r2SCAN+D3(BJ)-ATM gives monoclinic Pt4S4Se3Te (Pm, #6) a density of states N(E) averaged over approximately E_F ± 0.4 eV of 0.168 states/eV per atom. DFT-r2SCAN gives CuAl2-type In2Ag a density of states N(E) averaged over approximately E_F ± 0.4 eV of 0.367 states/eV per atom. DFT (LDA) predicts that the (101) facet of tetragonal Al2Cu4Y (I4/mmm, #139) (7.9-Å-thick slab) (remark: doubtful) has a density of states N(E) averaged over approximately E_F ± 0.2 eV of 0.367 states/eV per atom. DFT-PBEsol gives the (11-20) facet of trigonal Nb2CN (P3m1, #156) (6.2-Å-thick slab) a surface formation energy of 2.8 J/m². DFT-PBEsol predicts that a neutral vanadium vacancy (Vac_V) (site 1 of 3) in monoclinic V3TiO8 (Pm, #6) (24-atom simulation cell, with respect to the elemental phases) has a ΔE_f of 4.0 eV. DFT-HSE06 gives the (110) facet of tetragonal ordered Sn0.25Ge0.75 (I-42d, #122) (H-terminated 8.3 Å slab) an E_vac − E_CBM of 3.3 eV. PET-OMat-S (machine-learned potential) gives a magnesium dopant on a silver site (MgAg) (next to 10 Ag and 2 Pd) in trigonal Ag7Pd2 (P-31m, #162) (1/21 substitution) an energy of substitution of -0.9 eV. DFT-HSE06 gives Cs substituting for Ba in BaYCuSe3 (Cmcm) (1 in 6) a computed widest DOS gap near the Fermi level E_F of 1.871 eV and a computed occupied-unoccupied gap of 0.000 eV.